{"formula": "trigonal PbVAsO6", "sg": "P312, no. 149", "xc": "r2SCAN+rVV10", "V/N [Å³/atom]": 13}
{"formula": "trigonal Ta2CrRh9", "sg": "P-3m1, no. 164", "xc": "r2SCAN+rVV10", "E_form [eV/atom]": -0.5}